First-principles data

1. LiAgBe4 (space group F-43m): anisotropic Eliashberg theory in PBEsol superconducting critical temperature Tc (anisotropic Migdal–Eliashberg) 0.0 K
2. hafnium diantimonide (space group P4/nmm): anisotropic Eliashberg theory in PBEsol superconducting critical temperature Tc (anisotropic Migdal–Eliashberg) 1.3 K